formula	case	theory	remark	result
bare Mo(110)	reaction [C6H13S]* + Mo(CO)6 → [C6H13S]Mo(CO)5* + CO at a full inhibitor layer of hexanethiol (bound by HexSH → C6H13S* + ½ H2; 5.9 per nm²), 1.54 nm² cell, gas at 10 Pa	transition-state theory on optB88-vdW//r2SCAN+rVV10	not checked against measurements; from a constrained structure, not a true saddle; the final products' energy is unknown; the top may be a constrained point on the way into the layer; with estimated vibrations	log10 of the net rate per site in s⁻¹, ignoring competing reactions (150 °C) -69.8; log10 of the net rate per site in s⁻¹, ignoring competing reactions (250 °C) -57.1; log10 of the net rate per site in s⁻¹, ignoring competing reactions (350 °C) -48.4
monoclinic HfO$_2$(001) (aminated, bridging NH$_2$: 3.8 nm⁻², bridging OH: 3.8 nm⁻²)	reaction [C4H9S]* + HfCl4 → Cl* + [C4H9S]HfCl3 at a full inhibitor layer of butanethiol (bound by BuSH + NH2* → C4H9S* + NH3; 3.8 per nm²), simulation cell cross-section 1.06 nm²	rev-vdW-DF2//r2SCAN+rVV10	not checked against measurements; the slab has a lower form	reaction energy (from the separated reactants to the separated products) 0.75 eV
β-Si3N4(0001) with 6.0 Cl and 6.0 NH per nm²	tetrakis(ethylmethylamido)hafnium adsorbed, 1.50 nm² cell	transition-state theory on ωB97M-V//r2SCAN+rVV10	not checked against measurements	log10 of the rate constant of molecular desorption in s⁻¹ (150 °C) 10.7; log10 of the rate constant of molecular desorption in s⁻¹ (250 °C) 12.2
Si(100)-(2×1), with one H on each dimer atom, carrying the product of Si-H* + MoO2Cl2 → Si-MoO2Cl* + HCl (with one of its O inserted into a bond of the surface)	reaction MoOCl(μ-O)* + H2 → MoHO(μ-O)* + HCl, surface cell area 1.18 nm², p = 10 Pa	transition-state theory on optB88-vdW//r2SCAN+rVV10	not checked against measurements; a barrierless path may exist; a lower path may exist; a spin crossing wasn't calculated; a structure isn't fully relaxed; the precursor's own reaction is doubtful	log10 of the reaction probability per collision (250 °C) -15.9